orthorhombic Ru₂Pd₃Sb₅ [Pnma] was studied in r2SCAN+rVV10, where its volumetric mass density equals 9.74 g/cm^3, its energy above the lowest-energy combination of other phases equals 36 meV/atom, its cohesive energy equals 4.40 eV per atom and its D(E_F) equals 0.44 per eV per atom. tetragonal HfV₃Al₁₂ [P4₂/mnm] was studied in DFT-r2SCAN, where its volumetric mass density equals 4.50 g/cm^3, its energy above the lowest-energy combination of other phases equals 24 meV/atom, its cohesive energy equals 4.31 eV per atom and its D(E_F) equals 0.24 per eV per atom. Within DFT-r2SCAN, cubic Sc₂HfSi₃O₁₁ [Pn-3] is found to have a volumetric mass density of 5.71 g/cm^3, an energy above the lowest-energy combination of other phases of 239 meV/atom and a cohesive energy of 6.72 eV per atom. Within r2SCAN+rVV10, monoclinic AgTaSb₂S₆ [P2₁] is found to have a volumetric mass density of 5.27 g/cm^3, an energy above the lowest-energy combination of other phases of 68 meV/atom and a cohesive energy of 4.05 eV per atom. monoclinic Ta₂NbO₈ [P2] was studied in DFT-r2SCAN, where its volumetric mass density equals 6.61 g/cm^3 and its cohesive energy equals 6.95 eV per atom. rhombohedral Ni₂GaAlS₅ [R3m] was studied in r2SCAN+rVV10, where its volumetric mass density equals 3.94 g/cm^3, its energy above the lowest-energy combination of other phases equals 59 meV/atom, its cohesive energy equals 4.30 eV per atom and its D(E_F) equals 0.33 per eV per atom. Within r2SCAN+U, SrMnSiO5 [P63/mmc] is found to have a volumetric mass density of 4.59 g/cm^3. Within DFT-r2SCAN, orthorhombic Ti₃Pt₅ [Amm2] is found to have a volumetric mass density of 15.19 g/cm^3, a cohesive energy of 6.24 eV per atom and a D(E_F) of 0.556 per eV per atom. Within DFT-r2SCAN, monoclinic GeRuO₄ [P2₁/c] is found to have a volumetric mass density of 6.61 g/cm^3, an energy above the lowest-energy combination of other phases of 3 meV/atom and a cohesive energy of 5.09 eV per atom. Within r2SCAN+rVV10, NaLaAu2As2 [Pnnm] is found to have a volumetric mass density of 8.61 g/cm^3, an energy above the lowest-energy combination of other phases of 8 meV/atom, a cohesive energy of 4.03 eV per atom and a D(E_F) of 0.05 per eV per atom. Mg2HfAs [P-3m1] was studied in r2SCAN+rVV10, where its volumetric mass density equals 5.46 g/cm^3, its energy above the lowest-energy combination of other phases equals 308 meV/atom, its cohesive energy equals 3.64 eV per atom and its D(E_F) equals 0.42 per eV per atom. Within DFT-r2SCAN, Mn2SiN [P63/mmc] is found to have a volumetric mass density of 5.59 g/cm^3, an energy above the lowest-energy combination of other phases of 315 meV/atom, a cohesive energy of 4.33 eV per atom and a D(E_F) of 0.26 per eV per atom. orthorhombic Mo₂FeNi₃Si₃ [Pnma] was studied in DFT-r2SCAN, where its volumetric mass density equals 7.62 g/cm^3, its energy above the lowest-energy combination of other phases equals 31 meV/atom, its cohesive energy equals 5.32 eV per atom and its D(E_F) equals 0.50 per eV per atom. Within DFT-r2SCAN, trigonal Sc₂IrO₆ [P321] is found to have a volumetric mass density of 5.97 g/cm^3 and a cohesive energy of 6.02 eV per atom. rhombohedral Ba₆Ni₃ScHfRuO₁₈ [R3m] was studied in r2SCAN+U, where its volumetric mass density equals 6.77 g/cm^3. FePtInO5 [P-1] was studied in r2SCAN+U, where its volumetric mass density equals 7.41 g/cm^3 and its energy above the lowest-energy combination of other phases equals 168 meV/atom. Within DFT-r2SCAN, triclinic La₂Rh₃C₂ [P1] (no spin) is found to have a volumetric mass density of 8.52 g/cm^3, a cohesive energy of 6.15 eV per atom and a D(E_F) of 0.316 per eV per atom. Within r2SCAN+rVV10, Bi4O5S [P-1] is found to have a volumetric mass density of 9.03 g/cm^3, an energy above the lowest-energy combination of other phases of 36 meV/atom and a cohesive energy of 3.94 eV per atom. tetragonal Fe₄Rh₃Pd [P4/nmm] was studied in DFT-r2SCAN, where its volumetric mass density equals 9.83 g/cm^3, its energy above the lowest-energy combination of other phases equals 11 meV/atom, its cohesive energy equals 5.09 eV per atom and its D(E_F) equals 0.74 per eV per atom. Within DFT-r2SCAN, monoclinic InGa₂AlO₆ [P2/m] is found to have a volumetric mass density of 5.66 g/cm^3, an energy above the lowest-energy combination of other phases of 26 meV/atom and a cohesive energy of 5.18 eV per atom. orthorhombic GeV₂O₇ [Pnma] was studied in r2SCAN+rVV10, where its volumetric mass density equals 4.85 g/cm^3, its energy above the lowest-energy combination of other phases equals 30 meV/atom and its cohesive energy equals 5.68 eV per atom. HfNi3B2 [P6/mmm] was studied in DFT-r2SCAN, where its volumetric mass density equals 10.08 g/cm^3, its energy above the lowest-energy combination of other phases equals 150 meV/atom, its cohesive energy equals 5.92 eV per atom and its D(E_F) equals 0.60 per eV per atom. trigonal Nb₂MnC₂ [P-3m1] was studied in DFT-r2SCAN, where its volumetric mass density equals 7.17 g/cm^3, its energy above the lowest-energy combination of other phases equals 357 meV/atom, its cohesive energy equals 6.44 eV per atom and its D(E_F) equals 0.49 per eV per atom. Ba5AuSb3 [P63/mcm] was studied in DFT-r2SCAN, where its volumetric mass density equals 5.83 g/cm^3, its energy above the lowest-energy combination of other phases equals -4 meV/atom and its cohesive energy equals 3.60 eV per atom. Au2RuSe3 [P21] was studied in r2SCAN+rVV10, where its volumetric mass density equals 9.79 g/cm^3, its energy above the lowest-energy combination of other phases equals 271 meV/atom and its cohesive energy equals 3.77 eV per atom. tetragonal Be₂SeS [I-42d] was studied in DFT-r2SCAN, where its volumetric mass density equals 3.40 g/cm^3, its energy above the lowest-energy combination of other phases equals 10 meV/atom and its cohesive energy equals 4.34 eV per atom. monoclinic NiFe₂SiO₆ [P2₁/c] was studied in r2SCAN+U, where its volumetric mass density equals 4.67 g/cm^3 and its energy above the lowest-energy combination of other phases equals 55 meV/atom. Experimentally, CoSe2 (trogtalite, Pa-3) has a density of 7.12 g/cm³ (calculated from X-ray cell). 1T-CoSe₂ was studied in r2SCAN+rVV10, where its volumetric mass density equals 6.76 g/cm^3, its energy above the lowest-energy combination of other phases equals 55 meV/atom, its cohesive energy equals 3.77 eV per atom and its D(E_F) equals 0.55 per eV per atom. Within DFT-r2SCAN, tetragonal Ba₂NbMoO₆ [I4₁/amd] is found to have a volumetric mass density of 6.79 g/cm^3, an energy above the lowest-energy combination of other phases of 11 meV/atom and a cohesive energy of 6.24 eV per atom. In the lab, GeS2 (orthorhombic, Fdd2) shows a density of 2.94 g/cm³ (single crystal). In the lab, GeS2 (phase not stated) shows a cohesive energy of 3.63 eV per atom (heats of formation). orthorhombic GeS₂ [Ibam] (no spin) was studied in r2SCAN+rVV10, where its volumetric mass density equals 2.94 g/cm^3 and its cohesive energy equals 3.77 eV per atom. hexagonal Ni₂Be₃B [P6₃/mmc] was studied in DFT-r2SCAN, where its volumetric mass density equals 5.52 g/cm^3, its energy above the lowest-energy combination of other phases equals 50 meV/atom, its cohesive energy equals 4.78 eV per atom and its D(E_F) equals 0.30 per eV per atom. Within DFT-r2SCAN, tetragonal BaMn₂N₂ [I4/mmm] is found to have a volumetric mass density of 6.28 g/cm^3, an energy above the lowest-energy combination of other phases of 12 meV/atom and a cohesive energy of 4.28 eV per atom.